First-principles data

[r2SCAN] zinc-blende GaN: B0 = 195 GPa [expt.: GaN (hexagonal, P63mc): bulk modulus 188 GPa]